Simulation summary

Q: What does DFT (PBEsol) give for RbBC (P63/mmc)?
A: The lowest ω_opt(Γ) (< 0 if imaginary) is 66.19 1/cm.

Task: estimate the DFT (PBEsol) result for WTi5 (R32) (same cell size and shape as WAl5).
Answer: lowest ω_opt(Γ) (< 0 if imaginary) 76.82 1/cm

Task: estimate the hybrid DFT (HSE06) result for ordered Al0.5Ga1.5NAs (P3m1).
Answer: lowest ω_opt(Γ) (< 0 if imaginary) 53.76 1/cm

Q: What does N12 give for ordered CuIn0.5Ga0.5Te2 (I-42m) (+1% equibiaxial strain in (001))?
A: The lowest ω_opt(Γ) (< 0 if imaginary) is 51.60 1/cm.